Calculated properties

transition-state theory on PBEsol run on Ru(0001) B step with a triangular microfacet, Sn at every third edge position and a single Ru adatom at it (remark: the same calculation in r2SCAN+rVV10 missed its lab check on barriers; functionals disagree on its spin; the added element's arrangement is assumed) finished: hopping rate per path along the step edge, at its foot, at 25 °C = 1.7e-08 s⁻¹, hopping rate per path along the step edge, at its foot, at 100 °C = 0.00018 s⁻¹, hopping rate per path along the step edge, at its foot, at 250 °C = 7.1 s⁻¹, hopping rate per path along the step edge, at its foot, at 400 °C = 2500 s⁻¹
transition-state theory on RPBE with r2SCAN+rVV10's prefactor run on Mn monomer at a close-packed step on Pt(100) (remark: the same calculation in r2SCAN+rVV10 missed its lab check on barriers) finished: hopping rate per path along the step edge, at its foot, at 25 °C = 2700 s⁻¹, hopping rate per path along the step edge, at its foot, at 100 °C = 190000 s⁻¹, hopping rate per path along the step edge, at its foot, at 250 °C = 2.5e+07 s⁻¹, hopping rate per path along the step edge, at its foot, at 400 °C = 3.8e+08 s⁻¹